First-principles data

Crystal  Space group  Case  Method  Workfunction [eV]
tetragonal Ca4SnP (101)  P4/mmm, no. 123  slab thickness = 16.4 Å  r2SCAN+SOC  2.0